DFT results

OH/Cu(110), clean surface, adsorbed as the whole molecule, 0.93 per square nanometre / rev-vdW-DF2 / shortest bond from adsorbate O to surface Cu 1.95 Å